We ran HSE06 hybrid DFT on near-interfacial V_O defect with one N atom added, a-Al2O3 on a-InGaZn4O7 (within non-crystalline InGaZn4O7, 1.0 Å from interface no. 1) (remark: one site in one model; a lower structure may be missing; not checked against measurements) and found that its binding energy (positive if bound) relative to a free N atom (Fermi level at the CBM of amorphous InGaZn4O7) is 5.85 eV.
When an O vacancy with added N near the interface of orthorhombic Hf0.5Zr0.5O2(100) on amorphous SiO2 (0.7 Å into the orthorhombic Hf0.5Zr0.5O2 from interface 1) is calculated with HSE06 hybrid DFT (remark: one site in one model; includes a wider rearrangement of the stack; its depth differs with its charge; not checked against measurements), the binding energy (positive if bound) relative to a free N atom (Fermi level at the VBM of orthorhombic Hf0.5Zr0.5O2) is 6.58 eV.